Calculated properties

r²SCAN+rVV10 gives an unsupported w-AlN(10-10) film (P6_3mc, 6 cation layers) (no adsorbates) (remark: not checked against measurements) an average bond length in cation layer 1 from the surface (averaged over both surfaces) of 1.840 angstrom, an average bond length in cation layer 2 from the surface (averaged over both surfaces) of 1.888 angstrom and an average bond length in cation layer 3 from the surface (averaged over both surfaces) of 1.888 angstrom.
r²SCAN+rVV10 gives a free-standing HfO2 slab (parent phase: polar orthorhombic Pca21, orientation: (011), cation layers: 8) (c-axis polarization, per 37 Å² cell: 2 extra OH⁻ on the positive side, 2 extra H⁺ on the negative side) (remark: not checked against measurements; it may have no barrier to the lower form; only metastable) a mean cation–anion bond length in cation layer 1 (numbered from the positively polarized face) of 2.088 angstrom, a mean cation–anion bond length in cation layer 2 (numbered from the positively polarized face) of 2.124 angstrom, a mean cation–anion bond length in cation layer 3 (numbered from the positively polarized face) of 2.124 angstrom, a mean cation–anion bond length in cation layer 4 (numbered from the positively polarized face) of 2.140 angstrom, a mean cation–anion bond length in cation layer 5 (numbered from the positively polarized face) of 2.144 angstrom and a mean cation–anion bond length in cation layer 6 (numbered from the positively polarized face) of 2.139 angstrom.
r²SCAN+rVV10 predicts that a free-standing (011) film of 5 cation layers cut from polar orthorhombic (Pca21) Hf0.5Zr0.5O2 (polar axis c, Hf and Zr in alternate planes, bare) (remark: not checked against measurements; it may have no barrier to the lower form; only metastable) has a mean cation–anion bond length in cation layer 1 (numbered from the positively polarized face) of 2.075 angstrom, a mean cation–anion bond length in cation layer 2 (numbered from the positively polarized face) of 2.147 angstrom, a mean cation–anion bond length in cation layer 3 (numbered from the positively polarized face) of 2.119 angstrom, a mean cation–anion bond length in cation layer 4 (numbered from the positively polarized face) of 2.138 angstrom and a mean cation–anion bond length in cation layer 5 (numbered from the positively polarized face) of 2.084 angstrom.
r²SCAN+rVV10 predicts that an unsupported 6-cation-layer slab model of the brookite TiO2 (001) surface (indexed in a 9.2 × 5.4 × 5.1 Å basis, double-sided H2O adsorption, 7 per side per 50 Å² cell) (remark: not checked against measurements) has an average bond length in cation layer 1 from the surface (averaged over both surfaces) of 1.937 angstrom, an average bond length in cation layer 2 from the surface (averaged over both surfaces) of 1.945 angstrom and an average bond length in cation layer 3 from the surface (averaged over both surfaces) of 1.942 angstrom.
r²SCAN+rVV10 predicts that a free-standing (110) slab of monoclinic (P21/c) ZrO2 with 8 cation layers (under -3% biaxial strain, clean surfaces) (remark: not checked against measurements) has an average bond length in cation layer 1 from the surface (averaged over both surfaces) of 2.058 angstrom, an average bond length in cation layer 2 from the surface (averaged over both surfaces) of 2.119 angstrom, an average bond length in cation layer 3 from the surface (averaged over both surfaces) of 2.120 angstrom and an average bond length in cation layer 4 from the surface (averaged over both surfaces) of 2.124 angstrom.
r²SCAN+rVV10 gives a free-standing (0001)-cut membrane of corundum-structured Ga2O3 (R-3c) comprising 8 cationic layers (indices in the a, b, c = 5.0, 5.0, 13.4 Å setting, adsorbate-free) (remark: not checked against measurements) an average bond length in cation layer 1 from the surface (averaged over both surfaces) of 1.891 angstrom, an average bond length in cation layer 2 from the surface (averaged over both surfaces) of 1.988 angstrom, an average bond length in cation layer 3 from the surface (averaged over both surfaces) of 1.988 angstrom and an average bond length in cation layer 4 from the surface (averaged over both surfaces) of 1.983 angstrom.
r²SCAN+rVV10 gives a free-standing (110) film of 16 cation layers cut from zinc blende (F-43m) GaN (indexed on a 4.5 × 4.5 × 4.5 Å cell, bare) (remark: not checked against measurements) an average bond length in cation layer 1 from the surface (averaged over both surfaces) of 1.868 angstrom, an average bond length in cation layer 2 from the surface (averaged over both surfaces) of 1.949 angstrom, an average bond length in cation layer 3 from the surface (averaged over both surfaces) of 1.954 angstrom, an average bond length in cation layer 4 from the surface (averaged over both surfaces) of 1.948 angstrom, an average bond length in cation layer 5 from the surface (averaged over both surfaces) of 1.948 angstrom and an average bond length in cation layer 6 from the surface (averaged over both surfaces) of 1.948 angstrom.
r²SCAN+rVV10 predicts that an unsupported w-ZnO(10-10) film (P6_3mc, 6 cation layers) (2×1 periodicity, 2 × (oxygen exchanged for NH) on each of the two faces per 34 Å² cell) (remark: not checked against measurements) has an average bond length in cation layer 1 from the surface (averaged over both surfaces) of 1.944 angstrom, an average bond length in cation layer 2 from the surface (averaged over both surfaces) of 1.969 angstrom and an average bond length in cation layer 3 from the surface (averaged over both surfaces) of 1.969 angstrom.